DFT results

orthorhombic perovskite ScYO₃ / AMSET (on r²SCAN's bands) / μn (photodiode): 4.6 cm²/Vs / μp in the photodiode: 13.1 cm²/Vs
ReNa₅O₆ (space group C2/m, No. 12) / AMSET (on r²SCAN's bands) / μn (photodiode): 2.5 cm²/Vs / μp in the photodiode: 0.2 cm²/Vs